First-principles data

orthorhombic Th-Au compound ThAu (#63)
functional: r2SCAN+D4
average DOS within approximately ±0.2 eV of the Fermi level: 1.028 states/eV per atom
average electron speed at the Fermi level: 3.339 10⁵ m/s

TiAlAs (Fdd2), +2.4% biaxial strain in the (001) plane
functional: r2SCAN
average DOS within approximately ±0.2 eV of the Fermi level: 0.339 states/eV per atom
elastic strain energy: 17.43 meV atom⁻¹
avg. in-plane stress (+ = tension): 7.238 GPa

orthorhombic ruthenium niobium oxide RuNbO4 (#65)
functional: r2SCAN+rVV10
average DOS within approximately ±0.2 eV of the Fermi level: 0.363 states/eV per atom
near-E_F spin polarization: -68.36 %
maximum site-projected spin moment: 0.991 μB

Pb2ZnS2Te (I4mm)
functional: LDA
average DOS within approximately ±0.2 eV of the Fermi level: 0.200 states/eV per atom

CuGeO2, atomically thin sheet
functional: PBEsol
remark: doubtful
average DOS within approximately ±0.2 eV of the Fermi level: 0.217 states/eV per atom

orthorhombic Te (tellurium) (#51)
functional: vdW-DF-cx
remark: doubtful
average DOS within approximately ±0.2 eV of the Fermi level: 0.555 states/eV per atom
average electron speed at the Fermi level: 11.81 10⁵ m/s

SnSi3CGe3 (Amm2), +1% uniaxial strain along [010]
functional: PBE
average DOS within approximately ±0.2 eV of the Fermi level: 0.253 states/eV per atom
elastic strain energy: 0.585 meV atom⁻¹
uniaxial stress σ (positive in tension): 0.817 GPa

rock-salt LaS (Fm-3m)
functional: PW91
average DOS within approximately ±0.2 eV of the Fermi level: 0.589 states/eV per atom
average electron speed at the Fermi level: 6.767 10⁵ m/s

trigonal sodium titanium oxide NaTi2O3 (#164), [11-20] axis strained uniaxially by -3.6%
functional: LDA
average DOS within approximately ±0.2 eV of the Fermi level: 0.330 states/eV per atom

SbBN2 (C2/m)
functional: rev-vdW-DF2
average DOS within approximately ±0.2 eV of the Fermi level: 0.120 states/eV per atom

Re2FeB2 (P4/mbm)
functional: LDA
average DOS within approximately ±0.2 eV of the Fermi level: 0.752 states/eV per atom

tetragonal Ba2Cu3As2O2 (#139)
functional: PBEsol
remark: doubtful
average DOS within approximately ±0.2 eV of the Fermi level: 0.478 states/eV per atom